Simulation summary

We ran transition-state theory on HSE06-D3(BJ)//r2SCAN+rVV10 on the reaction SiMe2(C2H4CF3)(NMe2) → SiMe2(C2H4CF3)* + NMe2* (SiMe2(C2H4CF3)(NMe2) = (dimethylamino)dimethyl(3,3,3-trifluoropropyl)silane) on amorphous HfO2 with 6.7 OH per nm² (1.19 nm² cell, gas at 10 Pa) (remark: r2SCAN+rVV10 missed its lab check on sticking probabilities; one patch of a glass that a learned potential made; other bonds change too; the saddle covers only part of the step; with estimated vibrations) and found that its log10 of the rate constant of the reaction from the adsorbed state in s⁻¹ (250 °C) is 2.5.

When the reaction Ru(EtCp)2 → Ru(EtCp)* + EtCp* (Ru(EtCp)2 = bis(ethylcyclopentadienyl)ruthenium) on clean (010) surface of orthorhombic NiSi (Pnma, b < a and b < c) (1.13 nm² surface unit cell) is calculated with rev-vdW-DF2//r2SCAN+rVV10 (remark: r2SCAN+rVV10 missed its lab check on barriers; a higher saddle may lie on the way; crowded by its periodic images; the adsorbed molecule has a nearly broken bond; the slab has a lower form), the activation barrier (from the adsorbed state) is 0.45 eV.

When the reaction Mo(CO)6 → Mo(CO)5* + CO at a full inhibitor layer of octylphosphonic acid (bound by OctPO3H2 + OH* → PC8H18O3* + H2O; 4.1 per nm²) on a-SiO2 with a surface OH coverage of 4.1 per nm² (cell footprint 1.45 nm², gas pressure set to 10 Pa) is calculated with transition-state theory on ωB97M-V//r2SCAN+rVV10 (remark: not checked against measurements; from a constrained structure, not a true saddle; one patch of a glass that a learned potential made; the final products' energy is unknown; the slab has a lower form; with estimated vibrations), the log10 of the net rate per site in s⁻¹, ignoring competing reactions (150 °C) is -65.5, the log10 of the net rate per site in s⁻¹, ignoring competing reactions (250 °C) is -53.1 and the log10 of the net rate per site in s⁻¹, ignoring competing reactions (350 °C) is -44.6.

We ran transition-state theory on optB88-vdW//r2SCAN+rVV10 on the reaction [C6H5N]H* + Ta(NMe2)5 → [C6H5N]Ta(NMe2)4* + HNMe2 (Ta(NMe2)5 = pentakis(dimethylamido)tantalum) at a full inhibitor layer of aniline (bound by aniline → C6H6N* + ½ H2; 2.7 per nm²) on bare W(110) (1.48 nm² cell, gas at 10 Pa) (remark: not checked against measurements; with estimated vibrations) and found that its Arrhenius activation energy of the reaction from the adsorbed state (250 °C) is 1.70 eV, its log10 of the rate constant of the reaction from the adsorbed state in s⁻¹ (250 °C) is -6.7, its log10 of the reverse rate constant in s⁻¹ (250 °C) is 7.3, its log10 of the rate constant of desorption of the gaseous product in s⁻¹ (250 °C) is 12.7 and its log10 of the reaction probability per collision (250 °C) is -15.7.